At the r2SCAN level, Ni4YP2 (P42/mnm) shows a cell volume per atom of 12.7 Å^3/atom.
According to r2SCAN+rVV10, GeF4 (I-43m) has a total magnetic moment per atom of 0.00 μB/atom.
At the r2SCAN+rVV10 level, ZrSe5 (Cmcm) shows an E_f of -0.79 eV per atom.
According to r2SCAN, cubic perovskite CaCsH3 has a mass per unit volume of 3.00 g/cm³, a ΔE vs. competing phases of 6 meV per atom and a cohesive energy of 2.46 eV per atom.
At the r2SCAN level, MnCa6N5 (P63/mcm) shows an E_f of -1.02 eV per atom.
Measurements on ZrO2 (Fm-3m) find a density of 5.9 g/cm³ (cubic, stabilised with CaO). Measurements on ZrO2 (monoclinic, P21/c) find a cohesive energy of 7.63 eV per atom (atomization enthalpy at 298 K, thermochemical cycle). At the r2SCAN level, cubic ZrO2 (Fm-3m) shows a mass per unit volume of 6.21 g/cm³, a ΔE vs. competing phases of 56 meV per atom and a cohesive energy of 7.48 eV per atom.
According to r2SCAN+U, PtMnF6 (R-3) has a total magnetic moment per atom of 0.00 μB/atom.
According to r2SCAN, the (103) surface of Tc2FeGa3 (P4/mmm) has a work function of 4.56 eV.
At the r2SCAN level, CrCoIr2 (Pmmn) shows a total magnetic moment per atom of 0.17 μB/atom.
According to r2SCAN+DMFT at 600 K with a fixed double counting, AgCo2La2 (Cmmm) has a percentage of magnetic-ion-derived states at the poorer edge of the DMFT gap Eg, reported as 0 if Eg is zero or set by a wide band of 0.00 %.
According to r2SCAN, YO (R-3m) has a modulus of rigidity of 52.1 GPa and a Young's modulus of 135 GPa.
At the r2SCAN+rVV10 level, the (100) surface of CoTaTe2 (P21/c) shows a work function of 4.59 eV.